zirconium(IV) carbide (ZrC) [Fm-3m], Nb incorporated on the Zr sublattice by r²SCAN -> Bader charge of Nb 1.91 e, magnetic moment of Nb 0 μB, relaxation volume -4.3 Å³, shortest Nb-C distance 2.30 Å